DFT results

## monoclinic C8H6N2O (space group P21/c)
r2SCAN+rVV10 results
oxygen electric field gradient (Vzz): -13.0 ×10²¹ V/m²
electric field gradient asymmetry η at the oxygen nucleus: 0.62
absolute value of eQV_zz/h at the oxygen nucleus: 8.06 MHz
highest pure quadrupole resonance frequency of oxygen: 2.27 MHz

## TlHgRuCl6 (space group C2)
r2SCAN+rVV10 results
ruthenium electric field gradient (Vzz): 15.1 ×10²¹ V/m²
electric field gradient asymmetry η at the ruthenium nucleus: 0.55
absolute value of eQV_zz/h at the ruthenium nucleus: 168 MHz
highest pure quadrupole resonance frequency of ruthenium: 47.9 MHz

## Ba3Ag2Sn9 (space group Immm)
r²SCAN results
silver electric field gradient (Vzz): 2.17 ×10²¹ V/m²
electric field gradient asymmetry η at the silver nucleus: 0.44

## trigonal Cl6 K1 Pu1 U1 (space group P-31c)
r2SCAN+U results
potassium electric field gradient (Vzz): 0.27 ×10²¹ V/m²
electric field gradient asymmetry η at the potassium nucleus: 0.00
absolute value of eQV_zz/h at the potassium nucleus: 0.395 MHz
highest pure quadrupole resonance frequency of potassium: 0.197 MHz
chlorine electric field gradient (Vzz): -3.23 ×10²¹ V/m²
electric field gradient asymmetry η at the chlorine nucleus: 0.31

## monoclinic Au1 C2 La2 (space group C2/c)
r²SCAN results
lanthanum electric field gradient (Vzz): 6.81 ×10²¹ V/m²
electric field gradient asymmetry η at the lanthanum nucleus: 0.88
absolute value of eQV_zz/h at the lanthanum nucleus: 33.9 MHz
highest pure quadrupole resonance frequency of lanthanum: 6.66 MHz
carbon electric field gradient (Vzz): -5.21 ×10²¹ V/m²
electric field gradient asymmetry η at the carbon nucleus: 0.03

## tetragonal Cr1 Ge1 Ru2 (space group P4/mmm)
r²SCAN results
ruthenium electric field gradient (Vzz): 0.94 ×10²¹ V/m²
electric field gradient asymmetry η at the ruthenium nucleus: 0.22
absolute value of eQV_zz/h at the ruthenium nucleus: 10.4 MHz
highest pure quadrupole resonance frequency of ruthenium: 3.10 MHz
chromium electric field gradient (Vzz): -1.61 ×10²¹ V/m²
electric field gradient asymmetry η at the chromium nucleus: 0.00

## rhombohedral Ag2 Ni1 Np1 O6 (space group R-3)
r2SCAN+U results
oxygen electric field gradient (Vzz): -3.17 ×10²¹ V/m²
electric field gradient asymmetry η at the oxygen nucleus: 0.89
absolute value of eQV_zz/h at the oxygen nucleus: 1.96 MHz
highest pure quadrupole resonance frequency of oxygen: 0.528 MHz

## tetragonal Ca2 In1 Rh5 Si2 (space group P4/mbm)
r²SCAN results
calcium electric field gradient (Vzz): 2.64 ×10²¹ V/m²
electric field gradient asymmetry η at the calcium nucleus: 0.87
absolute value of eQV_zz/h at the calcium nucleus: 2.60 MHz
highest pure quadrupole resonance frequency of calcium: 0.512 MHz
indium electric field gradient (Vzz): 8.29 ×10²¹ V/m²
electric field gradient asymmetry η at the indium nucleus: 0.00

## rhombohedral Ba3 In2 Pd7 (space group R-3m)
r²SCAN results
indium electric field gradient (Vzz): -13.8 ×10²¹ V/m²
electric field gradient asymmetry η at the indium nucleus: 0.00
absolute value of eQV_zz/h at the indium nucleus: 258 MHz
highest pure quadrupole resonance frequency of indium: 43.0 MHz

## orthorhombic Ba1 S3 Th1 (space group Pnma)
r2SCAN+rVV10 results
barium electric field gradient (Vzz): -7.04 ×10²¹ V/m²
electric field gradient asymmetry η at the barium nucleus: 0.94
absolute value of eQV_zz/h at the barium nucleus: 40.2 MHz
highest pure quadrupole resonance frequency of barium: 22.9 MHz
thorium electric field gradient (Vzz): -9.36 ×10²¹ V/m²
electric field gradient asymmetry η at the thorium nucleus: 0.96

## trigonal Ba1 O6 Sb1 Ta1 (space group P-31c)
r²SCAN results
barium electric field gradient (Vzz): -6.09 ×10²¹ V/m²
electric field gradient asymmetry η at the barium nucleus: 0.00
absolute value of eQV_zz/h at the barium nucleus: 34.8 MHz
highest pure quadrupole resonance frequency of barium: 17.4 MHz
tantalum electric field gradient (Vzz): 6.71 ×10²¹ V/m²
electric field gradient asymmetry η at the tantalum nucleus: 0.00

## triclinic C12H19NOZn (space group P-1)
r2SCAN+rVV10 results
nitrogen electric field gradient (Vzz): -6.52 ×10²¹ V/m²
electric field gradient asymmetry η at the nitrogen nucleus: 0.01
absolute value of eQV_zz/h at the nitrogen nucleus: 3.22 MHz
highest pure quadrupole resonance frequency of nitrogen: 2.43 MHz
zinc electric field gradient (Vzz): -12.6 ×10²¹ V/m²
electric field gradient asymmetry η at the zinc nucleus: 0.24